- hexagonal Sc<sub>5</sub>Ge<sub>3</sub> in P6<sub>3</sub>/mcm, No. 193, dilute Sb impurity: DFT (r2SCAN) (remark: it replaces Ge) heat of solution at saturation 0.14 eV, change of volume 7.7 Å³ per solute atom
- cubic SrPtGe in P2<sub>1</sub>3, No. 198, dilute Ru impurity: DFT (r2SCAN) (remark: it replaces Pt) heat of solution at saturation 0.71 eV, change of volume 0.5 Å³ per solute atom
- orthorhombic SRO, dilute Si impurity: DFT (r2SCAN) (remark: it replaces Ru) heat of solution at saturation 1.83 eV, change of volume -11.0 Å³ per solute atom
- cubic U<sub>2</sub>Co<sub>21</sub>B<sub>6</sub> in Fm-3m, No. 225, dilute Al impurity: DFT (r2SCAN) (remark: it replaces Co) heat of solution at saturation 0.04 eV, change of volume 1.4 Å³ per solute atom
- orthorhombic Ti<sub>4</sub>BN<sub>2</sub> in Cmcm, No. 63, dilute Ba<sub>Ti</sub>: DFT (r2SCAN) heat of solution at saturation 7.07 eV, change of volume 16.9 Å³ per solute atom
- monoclinic Ni<sub>3</sub>PtSi<sub>4</sub> in P2<sub>1</sub>/m, No. 11, dilute Cr impurity: DFT (r2SCAN) (remark: it replaces Ni) heat of solution at saturation 0.49 eV, change of volume 2.8 Å³ per solute atom, solute moment 1.7 μB
- tetragonal diiron boride in I4/mcm, No. 140, dilute S impurity: DFT (r2SCAN) (remark: it replaces B) heat of solution at saturation 2.03 eV, change of volume 5.7 Å³ per solute atom
- B2 ruthenium aluminide in Pm-3m, No. 221, dilute Hf impurity: DFT (r2SCAN) (remark: it replaces Al) heat of solution at saturation 0.06 eV, change of volume 7.9 Å³ per solute atom, strongest binding with a neighbouring vacancy 0.00 eV